Simulation summary

At the DFT-HSE06 level, the (12-1) facet of Ge3Si13 [P1, no. 1] (outermost layer GeSi7, subsurface Ge2Si6, from the bulk band edges) shows an electron affinity of 4.15 eV.